Simulation summary

RbInO2 (R-3m, #166), -1.5% strain applied along the [0001] axis / DFT (r2SCAN) / strain averaged over the two transverse directions 0.293 %
SrO (Pm-3m) / DFT (LDA) / computed Eg^dir 2.605 eV; vs observed: SrO (NaCl structure, Fm-3m): smallest direct gap = 5.79 eV (2 K, at X)